DFT results

formula & symmetry & case & expt. & functional & remark & result \\
\hline
cubic indium phosphide & F$\bar{4}$3m & - & formation enthalpy -88.7 kJ/mol (298 K) & r²SCAN & - & ΔE$_f$ -0.38 eV/atom \\
Bi4 O11 Pb1 Ta2 Te1 & Pmc2$_1$ & - & - & HSE06 & - & calculated E$_{gap}$ 0.93 eV \\
K2CuAl3Te6 & C2/c & - & - & HSE06 & - & calculated direct gap E$_g$^dir 2.69 eV \\
C4 Li1 Ta4 & I4/m & - & - & PBEsol & - & bulk elastic modulus 205 GPa \\
Ag1 Ge2 P3 & Cmc2$_1$ & - & - & HSE06+D3 & - & calculated E$_{gap}$ 1.26 eV \\
Al1 B1 Be1 S4 & I$\bar{4}$ & - & - & r²SCAN & - & net spin moment 0.00 μB per atom \\
Mg2 S4 Ti1 & Cmmm & start: HSE06 & - & G0W0@HSE06 & - & lowest direct QP gap from one-shot GW starting from HSE06 1.78 eV; difference between the lowest direct and fundamental band gaps (E$_{dir}$ − E$_g$) from G₀W₀ on top of HSE06 0.00 eV \\
B4 N1 Sc1 Zr2 & R3m & spin-orbit: if heavy & - & r²SCAN & - & phonon-limited resistivity at 300 K along the most conductive direction (r2SCAN, with any spin-orbit correction) 11.09 μΩ cm; ρ$_{max}$/ρ$_{min}$ over directions (r2SCAN, SOC-corrected where applicable) 1.14; phonon-limited resistivity at 77 K from the Ziman formula (r2SCAN, including any spin-orbit correction) 0.45 μΩ cm; temperature coefficient of the phonon-limited resistivity at 300 K (r2SCAN, with any spin-orbit correction) 0.527 % per K; Drude relaxation time at 300 K 34.1 fs; plasma energy ħω_p (r2SCAN) 3.52 eV \\
beta-germanium nitride & P6$_3$/m & (10$\bar{1}$0) slab & - & r²SCAN & may be polar & surface energy σ 1.77 J/m2 \\
Fe8 Ga4 Mn1 Ti3 & P4mm & - & - & r²SCAN & - & density 7.41 g/cm^3; energy relative to competing phases 107 meV per atom; E$_{coh}$ 4.27 eV/atom; DOS at E$_F$ 0.53 per eV per atom \\
Fe3Pt & P4/mmm & - & Fe3Pt (Cu3Au type, Pm-3m): saturation moment per atom 2.24 μB (0 K, ordered state) & r²SCAN & - & net spin moment 2.33 μB per atom \\
SrCaN4 & I41/amd & - & - & r²SCAN & - & site magnetic moment (max.) 0.28 μB; magnetic polarization J 0.00 T; magnitude of the spin polarization at the Fermi level 0.00 %; energy of the lowest non-ferromagnetic order relative to the ferromagnetic state -60 meV per magnetic atom \\